compound & symmetry & system & theory & remark & result \\
\hline
the Σ83 (735)[11-2] symmetric tilt grain boundary in fcc Au & - & - & r2SCAN & - & minimum Au-Au distance 2.71 Å \\
amorphous SiO$_{2}$ slab with a surface OH density of 4.1 nm⁻² after a single ligand exchange between (NtBu)2(NMe2)2Mo and O-H* giving O-Mo(NtBu)2(NMe2)* and Me2NH & - & reaction Mo(NtBu)2(NMe2)* + H2 → MoH(NtBu)2* + HNMe2, 1.45 nm² cell & HSE06-D3(BJ)//r2SCAN+rVV10 & not checked against measurements; one patch of a glass that a learned potential made; the slab has a lower form & E$_{TS}$ − E$_{IS}$, with the adsorbed state as initial state (IS) 1.25 eV; transition-state energy relative to the separated reactants 1.16 eV; energy change of reaction from isolated reactants to adsorbed products -0.26 eV; reaction energy from the separated reactants to the separated products 0.70 eV; desorption energy of the gaseous by-product 0.96 eV \\
O-site F dopant in a-InGaZnO$_{4}$ & - & at an O site originally bonded to Ga at 1.85 Å, Ga at 1.86 Å, Zn at 2.11 Å & DD-PBE0 & a learned potential made the glass; not checked against measurements; one site in one model; includes a lasting rearrangement of the glass & (+/-) CTL below the CBM 0.38 eV \\
clean Ir(111) & - & surface Ir atom (bonded to H and 9 Ir, and to Si of the adsorbate; 0.2 Å above the adsorbate-free surface's top heavy atom) beside reacted SiH(NMe2)3 (split into C6H18N3Si (on Ir) and H (on Ir)), coverage 0.98 per nm² & r2SCAN ΔSCF on r2SCAN+rVV10 geometries & its lab check passed, but had no case like this; other products may be lower & iridium 4f7/2 electron binding energy below the Fermi level after calibration against a single experimental peak 60.54 eV; Ir 4f7/2 relative binding energy (substrate line set to zero) -0.27 eV; Ir 4f7/2 CLS in the initial-state approximation, relative to the substrate peak -0.50 eV; Ir 4f7/2 final-state shift vs. the substrate line 0.23 eV \\
NbAs & I4$_{1}$md & substrate-free layer, 1.21 nm thick, parallel to the (100) plane, 7 atomic layers & r2SCAN & this method missed its lab check on elements' work functions; magnetic here, unlike the bulk, perhaps spuriously & work function 4.65 eV \\
clean Ru(0001) & - & reaction [C6H13S]* + HfCp(NMe2)3 → NMe2* + [C6H13S]Hf(C5H5)(NMe2)2 (HfCp(NMe2)3 = (cyclopentadienyl)tris(dimethylamido)hafnium) at a full inhibitor layer of hexanethiol (bound by HexSH → C6H13S* + ½ H2; 5.7 per nm²), less one molecule per cell,, 1.57 nm² cell, gas at 10 Pa & transition-state theory on r2SCAN+rVV10 & not checked against measurements; from a constrained structure, not a true saddle; with estimated vibrations & base-10 logarithm of the Arrhenius A factor for reaction from the adsorbed precursor state in s⁻¹ at 250 °C 8.4; base-10 logarithm of the unimolecular rate constant from the adsorbed state in s⁻¹ at 250 °C -46.0 \\
bcc Mo(110) / P-3m1 Pt2Al3(11-20) junction & - & listed from the bottom up, matched at 11:2 surface cells, strained by up to 0.6%, each crystal's close-packed rows turned from the last one's by 9° & r2SCAN & this method missed its lab check; an idealized interface & work of adhesion between the lower Mo and the upper Pt$_{2}$Al$_{3}$ 3.19 J/m² \\
gaseous CFCl & - & name: chlorofluoromethylene & ωB97X-D3(BJ) & - & harmonic normal-mode frequency no. 1 of 3 counted from the lowest 463 cm^-1; harmonic normal-mode frequency no. 2 of 3 counted from the lowest 783 cm^-1; harmonic normal-mode frequency no. 3 of 3 counted from the lowest 1205 cm^-1 \\
clean Mo(110) & - & reaction MoO2Cl2 → MoOCl2* + O* at a full inhibitor layer of methanethiol (bound by MeSH → CH3S* + ½ H2; 7.8 per nm²), 1.54 nm² cell & r2SCAN+rVV10 & not checked against measurements & energy change of reaction from isolated reactants to adsorbed products -1.96 eV \\
otherwise hydrogen-covered GaN(0001) surface & - & reaction Ga(CH3)3(g) + NH2* → NH(Ga(CH3)2)* + CH4(g) (exchange with a surface group; the two bonds swap partners) at a surface Ga atom, H on three top atoms in four, a neighbouring Ga bears H, 1.05 nm² cell & r2SCAN+rVV10 & other bonds change too; the surface rearranged as it relaxed & Bader charge on the reacting N atom in the transition state -1.44 e; Bader charge on the reacting H atom in the transition state 0.37 e; Bader charge on the reacting Ga atom in the transition state 1.46 e; Bader charge on the reacting C atom in the transition state -0.45 e \\
alpha-Al$_{2}$O$_{3}$ & - & N–H defect pair (N$_{O}$–H$_{i}$), charge 0, C1 symmetry, local vibrational mode: the highest of 3, mainly a stretch of N-H & HSE06 at r2SCAN's lattice & - & mode frequency (harmonic) 3417 cm^-1 \\
bare Si(111), with adatoms and rest atoms (2×2) & - & recoil ejection of Si from the surface, kick along the outward normal to the Si atom, which has 3 Si-Si bonds to the surface and lies 0.70 Å below the highest atom, 1.54 nm² cell at 0 K & r2SCAN molecular dynamics & this method missed its lab check on differences between elements' cohesive energies; from the kinematics of one elastic head-on hit from behind, so not a sputtering threshold & minimum He ion energy needed to transfer the threshold recoil energy 17.0 eV; minimum Ne ion energy needed to transfer the threshold recoil energy 7.65 eV; minimum Ar ion energy needed to transfer the threshold recoil energy 7.68 eV; minimum Kr ion energy needed to transfer the threshold recoil energy 9.90 eV; minimum Xe ion energy needed to transfer the threshold recoil energy 12.8 eV; critical electron-beam energy for recoil ejection 87.8 keV \\
yttrium–gadolinium co-doped tetragonal Hf$_{0.5}$Zr$_{0.5}$O$_{2}$ (P42/nmc), on 3.12% and 3.12% of cation sites respectively, with 1.56% of O sites vacant as compensation & - & stress-free, one quasi-random Hf15Zr15YGdO63 cell & LDA & the same calculation in r2SCAN+rVV10 missed its lab check & direction-averaged clamped-strain static permittivity 38.6; ε$_{min}$^S (static, smallest principal value) 23.1; intermediate principal clamped static permittivity ε^S 42.6; largest eigenvalue of the static dielectric tensor at fixed strain 50.0 \\
gas-phase reaction NbMe5 + NH3 → NbMe4(NH2) + CH4 & - & - & PBE0-D3(BJ) & not checked against measurements; the barrier from the reactants' complex may be much higher & one-step barrier height in enthalpy at 298 K with respect to the free reactants 37.7 kJ mol⁻¹; single-step activation entropy from isolated reactants at T = 298 K, p = 1 bar -169 J/(mol K) \\
Al3Sc & Pm-3m & free-standing 1.84 nm thick (100) film, 9 atomic layers, both faces Al-terminated & RPBE on rescaled r2SCAN geometries & not checked against measurements & excess energy with respect to bulk at 0 K with metallic aluminum as the reference for surplus atoms 0.130 eV atom⁻¹; nominal-area surface energy γ (0 K, excess atoms at the chemical potential of bulk Al metal) 1.09 J/m² \\
the reaction COOH* → CO2* + H* on Cu(111) & - & - & rev-vdW-DF2 & not checked against measurements & ΔE$_{rxn}$ (species adsorbed separately) -0.50 eV \\
Mo:HfO$_{2}$, tetragonal P42/nmc, 6.25% cation-site substitution with 3.12% cation-site vacancies as charge compensation & - & stress-free, one quasi-random Hf29Mo2O64 cell & r2SCAN+rVV10 & the tetragonal cell is distorted, and is tetragonal only on average & average Born effective charge of Mo 6.11 e; average Born effective charge of Hf 5.28 e; average Born effective charge of O -2.58 e \\
breakdown of Rh(CH$_{3}$)(PF$_{3}$)$_{2}$ already adsorbed on rhodium (111) into Rh(PF$_{3}$)$_{2}$* and CH$_{3}$* & - & - & rev-vdW-DF2 & this method puts whole depositions too far uphill & ΔE$_{rxn}$ (species adsorbed separately) -0.07 eV \\
Ge-Cl bond breaking in Ge(OH)$_{3}$-Cl (etch species: OH⁻, solvent: water) & - & 3 further explicit waters, etchant at 1 mol/L, associative path & B3LYP-D4/C-PCM & this method missed its lab check & Gibbs free energy rise ΔG (25 °C, between the two barrier-defining points of ωB97M-V) 49.3 kJ mol⁻¹ \\
bare RuAl(110) & - & Al atom (bonded to 2 C, and to 2 Ru of the surface) of intact adsorbed AlHMe2, coverage 1.00 per nm² & RPBE ΔSCF on r2SCAN+rVV10 geometries & not checked against measurements; partly dissociated, with a bond stretched by over 18%; at best metastable, as a reacted form is lower & core-level Al 2p3/2 binding-energy shift (relative to Al bonded to H and 2 C in gaseous AlHMe2, after adding the adsorbate-free surface's work function) -3.29 eV \\
OH⁻ formation from V(OH)$_{3}$ by gas-phase DEA with loss of neutral V(OH)$_{2}$ & - & - & CCSD(T)//ωB97X-D3(BJ) & not checked against measurements & thermodynamic threshold (T = 0 K) 2.21 eV \\
near-interfacial V_O defect with one N atom added, a-Al$_{2}$O$_{3}$ on a-In$_{3}$GaZn$_{2}$O$_{8}$ & - & 6.7 Å into the amorphous In3GaZn2O8 from interface 2 & HISS & one site in one model; the glass itself may hold the carrier; includes a wider rearrangement of the stack; the same calculation in HSE06 missed its lab check & +1/-1 CTL referenced to the VBM of amorphous In$_{3}$GaZn$_{2}$O$_{8}$ 2.49 eV \\
individual W ad-atom on W(110) whose topmost layer has one in four atoms replaced by Mn & - & - & transition-state theory on RPBE with PBEsol's prefactor & not checked against measurements; the added element's arrangement is assumed & Γ$_{hop}$ per path in the easiest direction at 25 °C 2.9e-09 s⁻¹; Γ$_{hop}$ per path in the easiest direction at 100 °C 4.5e-05 s⁻¹; Γ$_{hop}$ per path in the easiest direction at 250 °C 2.7 s⁻¹; Γ$_{hop}$ per path in the easiest direction at 400 °C 1200 s⁻¹ \\
defect complex V_O + 2 H near the heterointerface of an amorphous HfO$_{2}$ film on amorphous SiO$_{2}$ & - & 0.3 Å into the amorphous HfO2 from interface 1 & HSE06 & one site in one model; a lower structure may be missing; not checked against measurements & binding energy against dissociation into 2 free H atoms (positive = bound), with charge +2 conserved 4.50 eV; total binding energy with respect to 2 isolated H atoms (positive = stable), Fermi level at the middle of the a-HfO$_{2}$ band gap 4.50 eV \\